DFT results

[r2SCAN meta-GGA] MnBa₂O₃ (space group #15): shear modulus = 40 GPa, tensile modulus = 103 GPa
[r2SCAN meta-GGA] orthorhombic Cu₂GeSe₃ (space group #44): shear modulus = 29 GPa, tensile modulus = 76 GPa